## As1 Bi1 Ni2 Zn2 in P4mm, no. 99
PBEsol results
density of electronic states g(E) within roughly 0.2 eV on either side of the Fermi level: 0.436 states/eV per atom